Simulation summary

## InAu<sub>2</sub>Lu [Fm-3m], (110) surface, film thickness 9.8 Å
GGA-PBEsol results
density of states within about 0.2 eV of the Fermi energy: 0.549 states/eV per atom